According to r²SCAN, ScTaGe4 (No. 38) has a magnetic moment per atom of 0.00 μB/atom.